First-principles data

[PET-OMAD-S (machine-learned potential)] monoclinic C8NbSi4TaW2 (Cm, monoclinic): Hill shear modulus = 70.23 GPa, Hill-averaged Young's modulus = 190.1 GPa, ν (Hill average) = 0.353, polycrystalline P-wave velocity = 6.435 km/s, transverse sound velocity vt of the polycrystalline aggregate = 3.066 km/s, Debye temperature ΘD from the average sound velocity = 450.9 K
[r²SCANh] tetragonal Cd2Pb2S5Sn (I4mm, tetragonal): calculated bandgap energy = 0.75 eV
[MACE-MPA-0 (machine-learned potential)] tetragonal CuTe2Tl (P-4m2, tetragonal): bulk modulus = 37 GPa
[MS2] B2 RuV, input structure in space group P4/mmm (remark: doubtful: it includes the strain energy of another functional's geometry): formation energy from the elements = -0.26 eV/atom
[HSE12] monoclinic C2Lu2N4O (C2/c, monoclinic), -1.5% isotropic strain within the (001) plane: calculated minimum vertical band gap = 5.545 eV
[MGGAC] tetragonal Ba4O10Ti3 (I4/mmm, tetragonal): calculated minimum vertical band gap = 2.548 eV
[HSE] Fe3B (Pnma), +2% biaxial strain in the (010) plane: calculated bandgap energy = 0.00 eV
[r²SCAN] Pd3Pt9Al4 (Amm2): N(E) within ~0.4 eV of EF = 0.546 states/eV per atom
[GGA-PBEsol] monoclinic Cu2S3SiTeZn (Cm, monoclinic), Cm configuration, 50% heteroatomic pairs: volume = 19.5 Å³ per atom
[r²SCAN+rVV10] triclinic GeSeTe (P1, triclinic): electron effective mass m* = 0.41 m0
[HSE] monoclinic MnNiSi2Sr (C2, monoclinic) (remark: doubtful: it includes the strain energy of another functional's geometry): formation energy from the elements = -0.25 eV/atom
[r²SCAN] tetragonal Mo3Nb5 (P4/mmm, tetragonal): volume = 17.0 Å³ per atom
[PET-OMat-S (machine-learned potential)] tetragonal HfSi4Ta5 (P4/m, tetragonal) (remark: without LO-TO splitting): highest Γ-point phonon frequency = 449 cm^-1
[HSE] hexagonal InNZr2 (P63/mmc, hexagonal), uniaxial strain ε = +1% along [0001]: calculated bandgap energy = 0.00 eV
[GGA-PBEsol] orthorhombic BaLi4Se3 (Cmcm, orthorhombic): formation energy from the elements = -1.44 eV/atom
[PET-OMAD-S (machine-learned potential)] tetragonal Ge3Mo5 (I4/mcm, tetragonal), uniaxial strain ε = -0.75% along [001]: strain energy per atom = 0.821 meV/atom, uniaxial normal stress (compression negative) = -2.389 GPa
[GGA-PBEsol] Co5Fe (Cmmm): volume = 10.6 Å³ per atom
[r²SCAN] monoclinic GaN2Sc (Cm, monoclinic), lattice parameters set to ScAlN2 values: calculated bandgap energy = 1.18 eV
[GGA-PBEsol] monoclinic B5Ga3N6Sb2 (Pm, monoclinic) (remark: doubtful: the cells may differ in a second way, such as a distortion that only some of them made, so their differences needn't come from the stated change): volume = 13.1 Å³ per atom
[SevenNet-l3i5 (machine-learned potential)] Hg3Zn4Te7 (Cm): Hill shear modulus = 15.62 GPa, Hill-averaged Young's modulus = 41.39 GPa, ν (Hill average) = 0.325, polycrystalline P-wave velocity = 3.064 km/s, transverse sound velocity vt of the polycrystalline aggregate = 1.561 km/s, Debye temperature ΘD from the average sound velocity = 163.2 K
[OFR2] cubic MnNi7 (Fm-3m, cubic), at 8 GPa: N(E) within ~0.2 eV of EF = 1.031 states/eV per atom, degree of spin polarisation around EF = -58.42 %, maximum spin magnetic moment on a single atom = 3.285 μB
[HSE] orthorhombic Rb2Sb2Si (Ibam, orthorhombic): formation energy from the elements = -0.36 eV/atom
[GGA-PBEsol] HfZrIr2Co2Cd2 (P-4m2) (remark: without LO-TO splitting): highest Γ-point phonon frequency = 219 cm^-1
[PET-OMat-S (machine-learned potential)] trigonal HfNbSe6Zr (P3m1, trigonal) (remark: doubtful: it relaxed to a cell whose proportions differ from the given one's by over 8%): bulk modulus = 84 GPa
[r²SCAN+rVV10] ScMn2Ga4 (I4/mmm): magnetic moment per atom = 0.78 μB per atom
[r²SCAN] rock-salt yttrium monoantimonide: N(E) within ~0.2 eV of EF = 0.110 states/eV per atom, Hill shear modulus = 39.78 GPa, Hill-averaged Young's modulus = 98.78 GPa, C11 = 151.6 GPa, C12 = 19.73 GPa, C44 = 28.02 GPa
[PBEsol+SOC] UZr2O6 (C2/m): magnetic moment per atom = 0.18 μB per atom
[r²SCAN] rhombohedral Cd3MgSe5Sn (R3m, rhombohedral): N(E) within ~0.2 eV of EF = 0.065 states/eV per atom
[r²SCAN] monoclinic CdO7Si2Zr (C2, monoclinic), uniaxial strain ε = -1.5% along [100]: electron effective mass m* = 0.57 m0
[r²SCAN+SOC] MoW6Al (R-3m): calculated bandgap energy = 0.00 eV
[HSE] rhombohedral CoNb3Zr (R3m, rhombohedral): calculated bandgap energy = 0.00 eV
[EAM (force field)] rhombohedral FePt3 (R-3m, rhombohedral): bulk modulus = 245 GPa